Crystal & System & Method & Wiberg bond order between the central Si and the leaving F & Partial charge on the central Si from IAO population analysis [e] & IAO charge q(F) of the leaving atom [e] & Wiberg index for the partially formed Si-O bond \\
\hline
first transition state in the aqueous cleavage of the Si-F bond of Si(SiH3)3-F (a cluster model of silicon after a halogen's etch) by water & 6 further explicit waters, in pure water, associative path; at this point: Si-O forms and H transfer & ωB97M-V/SMD//B3LYP-D4 & 0.39 & 0.57 & -0.68 & 0.38 \\